Computed values

a 2-atom Ta cluster on bare Ge(100), with buckled dimers (p(2×2)), lowest form found, including any reaction with the surface
functional: rev-vdW-DF2
remark: the same calculation in r2SCAN+rVV10 missed its lab check; may include a change of the surface itself; it reacts with the surface, and a lower structure may well be missing
average adatom–adatom binding energy per atom of the cluster, isolated-adatom reference (positive = attractive): 0.34 eV
energy per atom above the bulk-metal reference: 1.30 eV
E_b = (E_slab + n E_atom − E_cluster/slab)/n: 6.96 eV

Si–O bond cleavage in Si(OH)F2-OSiH3 (a cluster model of SiO2) by H2O2 in aqueous solution with the reagent's O–O bond left intact, 3 added explicit waters, c(etchant) = 1 mol/L, along the associative path
functional: ωB97M-V/SMD//B3LYP-D4
remark: this method missed its lab check; the change with temperature is unreliable
ΔG‡ at 80 °C (maximum rise in G from the reactants or any prior minimum): 79.0 kJ mol⁻¹
log10 of the Eyring rate constant per bond (s⁻¹) at 80 °C and 1 M etchant: 1.2

LiZrSe2 (P-3m1), r2SCAN structure
functional: r2SCAN
remark: the lattice has imaginary phonons at 295 K in one or more functionals
Fermi velocity averaged over the Fermi surface: 5.80 ×10⁵ m/s

chlorine impurity at the Σ5 (310)[001] symmetric tilt boundary in fcc iridium, segregant areal density 1.07 nm^-2
functional: r2SCAN
remark: this method missed its lab check
segregation energy at the most favorable segregation site, referenced to the lowest-energy bulk Ir site (negative means segregation is favorable): -2.32 eV

Co(0001) slab with an adatom, reaction Co(CH3COO)* → Co(CH3COO)(g) at the added Co atom (originally bonded to 3 Co), in-plane supercell area: 1.31 nm2
functional: r2SCAN+rVV10
remark: not checked against measurements; its electronic state is in doubt
ΔE_des of the etch product: 4.59 eV

a 4-atom Ir cluster on Ti(0001), lowest form found, unreacted with the surface
functional: RPBE
remark: the same calculation in r2SCAN+rVV10 missed its lab check; the slab's magnetism may be an artefact
average adatom–adatom binding energy per atom of the cluster, isolated-adatom reference (positive = attractive): -0.10 eV
adatom detachment energy (one atom, final state an isolated adatom): -0.04 eV
energy per atom above the bulk-metal reference: -1.03 eV
E_b = (E_slab + n E_atom − E_cluster/slab)/n: 7.56 eV

MoO2Cl2 adsorbed on bare θ-TaN(0001), ending in Ta, coverage 1.12 per nm², intact
functional: r2SCAN+rVV10
remark: partly dissociated, with a bond stretched by over 18%; the surface is metastable, as it has a lower form; at best metastable, as a reacted form is lower in r2SCAN+rVV10
shortest bond from adsorbate Cl to surface Ta: 2.52 angstrom
shortest bond from adsorbate Mo to surface Ta: 2.57 angstrom
shortest bond from adsorbate O to surface Ta: 2.02 angstrom
largest change in d(Mo–Cl) from the free to the adsorbed molecule: 0.588 angstrom
largest change in d(Mo–O) from the free to the adsorbed molecule: 0.153 angstrom

aqueous [ZnF4]²⁻, tetrahedral, singlet
functional: ωB97M-V/SMD//B3LYP-D4 with 12 explicit outer waters
total outer-water charge (IAO): -0.58 e

AlMe3 adsorbed on GaN(10-10), with one F on each top Ga and one H on each top N, coverage 1.01 per nm², reacted: split into AlC2H6F (with F from the surface, on F) and CH3 (on Ga), 1 Al-C bond opened
functional: r2SCAN+rVV10
remark: not checked against measurements; counts from the monomer, though the vapour can be largely dimers; other products may be lower
reactive chemisorption energy, gas-phase reference (negative = exothermic): -2.74 eV

Cl-loss channel forming AlH2⁻ in DEA to gaseous AlH2Cl
functional: B2GP-PLYP-D3(BJ)//ωB97X-D3(BJ)
remark: not checked against measurements
reaction threshold energy from thermochemistry at 0 K: 4.16 eV

second transition state for Sc–O bond cleavage in ScF2(H2O)-OSc(OH)2(H2O) (Sc2O3 cluster model) by HF in aqueous solution, 3 further explicit waters, etchant at 1 mol/L, a path on which the metal first binds the new group; at this point: Sc-O breaks
functional: ωB97M-V/SMD//B3LYP-D4
Sc-O Wiberg bond order (bond to the leaving group): 0.07
IAO-derived charge of the scandium center: 1.51 e
IAO atomic charge on the departing O atom: -0.87 e

tetragonal (P42/nmc) phase of Hf0.5Zr0.5O2 doped with Cd on 3.12% of cation sites, with 1.56% of the O sites vacant for charge compensation, fully relaxed, single Zr16Hf15CdO63 SQS
functional: r2SCAN
remark: the same calculation in r2SCAN+rVV10 missed its lab check
average low-frequency dielectric constant at constant strain: 67.1
minimum principal value of the static relative permittivity tensor at fixed strain: 19.4
intermediate principal static κ at fixed strain: 83.8
highest principal static relative permittivity at constant strain: 98.0

Al2O3 (R-3c), corundum-type structure, in uniaxial strain normal to (11-20), lateral lattice held
functional: PBEsol
true stress at 1.2% elongation: 5.47 GPa
true stress at 3% elongation: 13.1 GPa
true stress at 6% elongation: 24.0 GPa
true stress at 9% elongation: 32.5 GPa
true stress at 12% elongation: 37.8 GPa

Au2HfAl (Fm-3m, no. 225), crystal structure from r2SCAN
functional: LAK + Boltzmann transport with a constant mean free path
remark: the same calculation in r2SCAN missed its lab check; the lattice has imaginary phonons at 295 K in one or more functionals
295 K ordinary Hall coeff. (low field, − for electrons, + for holes): -3.64 ×10⁻¹⁰ m³/C

amorphous indium gallium zinc oxide with an atomic ratio of In:Ga:Zn = 5:1:3, O atom (neighbours Ga at 1.86 Å (which has 4 O), In at 2.10 Å (5 O), In at 2.27 Å (6 O); 2.73 Å from the defect) at an O vacancy (charge +2; the missing O was bonded to 1 In, 1 Ga and 2 Zn; nearest metals Zn at 2.0 Å, Zn at 2.3 Å, In at 2.6 Å, Ga at 2.9 Å and Ga at 3.2 Å)
functional: r2SCAN with half a core hole
remark: such values missed their lab check; a learned potential made the glass; includes a lasting rearrangement of the glass
O K-edge onset energy relative to that of the same atom in the defect-free cell: -0.74 eV
shift in the center of gravity of the O K-edge absorption relative to the same atom without the defect: -0.27 eV

zinc-blende Ge0.5Si0.5, O(Ge)
functional: DD-RSH-CAM
remark: a less sure level
acceptor ionization energy (0/-1): 0.50 eV
(0/-1) level's depth below the conduction band minimum: 0.51 eV